TiAuGa2 (P4/mmm, No. 123)
functional: DFT (r2SCAN)
mean Bader effective charge Q_B of Ti: 1.32 e
mean Bader effective charge Q_B of Au: -1.19 e
mean Bader effective charge Q_B of Ga: -0.07 e

CeFe2Si2 (I4/mmm)
functional: DFT (r2SCAN)
CIE L*: 74
a* (CIELAB colour): 0.00
b*: 3
metric chroma C*_ab: 3

PbGaNpO5 (C2/c)
functional: DFT (r2SCAN)
valence-band hole effective mass at an angle of 11° to the reciprocal axis c*: 4.2 m0
m*_h,b: 16 m0
effective mass of holes at 11° to the a-axis: 21 m0

NbV2MoTe8 (Pmm2, No. 25)
functional: r2SCAN+rVV10
volume: 26.2 A^3/atom

VNi12Ga3 (P4/mmm)
functional: DFT (r2SCAN)
site-projected magnetic moment of V: -0.13 μB

FrInO2 (I-42d, No. 122)
functional: r2SCAN shifted to the HSE06 gap
static index of refraction (electronic only): 1.89
electronic contribution to the dielectric constant: 3.56
refractive index at 589 nm: 1.95
birefringence in the long-wavelength limit: 0.036
589 nm birefringence: 0.035
ν_d: 17

BaAu5In2 (Immm, No. 71)
functional: DFT (r2SCAN)
density of electronic states at ε_F: 0.35 per eV per atom

Sr2CaAu4Zn3 (P-4m2, No. 115)
functional: DFT (r2SCAN)
volume-specific absorption cross-section σ_abs/V of a small sphere in H₂O (400–700 nm): 26 μm²/μm³
volume-specific absorption cross-section σ_abs/V of a small sphere in H₂O (700–1350 nm): 4.5 μm²/μm³

Tc2Al (I4/mmm, No. 139)
functional: DFT (r2SCAN)
nearest-neighbour Tc–Tc distance: 2.59 Å
nearest-neighbour Tc–Al distance: 2.64 Å

Li4Sr2CaAs4 (Immm, No. 71)
functional: hybrid DFT (HSE06)
computed smallest valence-to-conduction band separation at the same k-point: 0.66 eV
computed band gap with SOC: 0.27 eV
computed E_g^dir (with SOC): 0.59 eV

PdPt2Te4 (C2/m)
functional: DFT (r2SCAN)
elastic stiffness C44: 31.7 GPa
elastic stiffness C55: 27.2 GPa
elastic stiffness C66: 16.6 GPa
elastic stiffness C15: -13.0 GPa
elastic stiffness C25: -6.1 GPa
elastic stiffness C35: -11.1 GPa

C10H12Cl2N2 (P21/c, No. 14)
functional: r2SCAN+rVV10
nearest-neighbour H–N distance: 1.03 Å
nearest-neighbour C–H distance: 1.08 Å
nearest-neighbour C–C distance: 1.37 Å
nearest-neighbour H–Cl distance: 2.05 Å